Simulation summary

Calculations on a neutral Br atom interacting with a neutral Zr atom in vacuum (lowest electronic state found, spin-unrestricted) with scalar-relativistic r²SCAN yield a net number of unpaired spins (0.7 Å apart) of 1, a net number of unpaired spins (0.8 Å apart) of 1, a net number of unpaired spins (0.9 Å apart) of 1, a net number of unpaired spins (1 Å apart) of 1, a net number of unpaired spins (1.1 Å apart) of 1 and a net number of unpaired spins (1.2 Å apart) of 3.
With scalar-relativistic r²SCAN, we obtain for a neutral Be atom interacting with a neutral Y atom in vacuum (lowest electronic state found, spin-unrestricted) a net number of unpaired spins (2.4 Å apart) of 3.
Calculations on a neutral Si atom interacting with a neutral Fe atom in vacuum (lowest electronic state found, spin-unrestricted) with scalar-relativistic CCSD(T) (remark: unlike r2SCAN's) yield a net number of unpaired spins (0.9 Å apart) of 0.00.
With scalar-relativistic Hartree-Fock, we obtain for a neutral Pb atom interacting with a neutral Bi atom in vacuum (lowest electronic state found, spin-unrestricted) (remark: unlike r2SCAN's) a net number of unpaired spins (0.9 Å apart) of 3.
Calculations on an isolated pair of neutral Se and Re atoms (lowest electronic state found, spin-unrestricted) with scalar-relativistic r²SCAN yield a net number of unpaired spins (0.35 Å apart) of 1, a net number of unpaired spins (0.4 Å apart) of 3, a net number of unpaired spins (0.45 Å apart) of 3, a net number of unpaired spins (0.5 Å apart) of 1, a net number of unpaired spins (0.6 Å apart) of 1 and a net number of unpaired spins (0.7 Å apart) of 1.
Calculations on a neutral Kr atom interacting with a neutral Ag atom in vacuum (lowest electronic state found, spin-unrestricted) with scalar-relativistic LDA (remark: unlike r2SCAN's) yield a net number of unpaired spins (0.4 Å apart) of 3 and a net number of unpaired spins (0.5 Å apart) of 1.
With scalar-relativistic r²SCAN, we obtain for a neutral C atom interacting with a neutral Sb atom in vacuum (lowest electronic state found, spin-unrestricted) a net number of unpaired spins (1.1 Å apart) of 1, a net number of unpaired spins (1.2 Å apart) of 1, a net number of unpaired spins (1.3 Å apart) of 1, a net number of unpaired spins (1.4 Å apart) of 1, a net number of unpaired spins (1.5 Å apart) of 1 and a net number of unpaired spins (1.6 Å apart) of 1.
Calculations on an isolated neutral Ar–Ar atom pair (lowest electronic state found, spin-unrestricted) with scalar-relativistic r²SCAN yield a net number of unpaired spins (0.15 Å apart) of 2, a net number of unpaired spins (0.2 Å apart) of 4, a net number of unpaired spins (0.25 Å apart) of 4, a net number of unpaired spins (0.3 Å apart) of 2, a net number of unpaired spins (0.35 Å apart) of 2 and a net number of unpaired spins (0.4 Å apart) of 2.
With scalar-relativistic r²SCAN, we obtain for a neutral Ge atom interacting with a neutral Nb atom in vacuum (lowest electronic state found, spin-unrestricted) a net number of unpaired spins (0.7 Å apart) of 1, a net number of unpaired spins (0.8 Å apart) of 1, a net number of unpaired spins (0.9 Å apart) of 1, a net number of unpaired spins (1 Å apart) of 1, a net number of unpaired spins (1.1 Å apart) of 1 and a net number of unpaired spins (1.2 Å apart) of 3.
With scalar-relativistic LDA, we obtain for a neutral Cl atom interacting with a neutral Ta atom in vacuum (lowest electronic state found, spin-unrestricted) (remark: unlike r2SCAN's) a net number of unpaired spins (1.8 Å apart) of 2 and a net number of unpaired spins (2 Å apart) of 2.
Calculations on a neutral W atom interacting with a neutral Re atom in vacuum (lowest electronic state found, spin-unrestricted) with scalar-relativistic r²SCAN yield a net number of unpaired spins (0.45 Å apart) of 1, a net number of unpaired spins (0.5 Å apart) of 1, a net number of unpaired spins (0.7 Å apart) of 3, a net number of unpaired spins (0.8 Å apart) of 3, a net number of unpaired spins (1.2 Å apart) of 1 and a net number of unpaired spins (1.3 Å apart) of 1.
Calculations on an isolated pair of neutral Ag and Os atoms (lowest electronic state found, spin-unrestricted) with scalar-relativistic r²SCAN yield a net number of unpaired spins (1.6 Å apart) of 3, a net number of unpaired spins (1.8 Å apart) of 3, a net number of unpaired spins (2 Å apart) of 3, a net number of unpaired spins (2.2 Å apart) of 3 and a net number of unpaired spins (2.4 Å apart) of 3.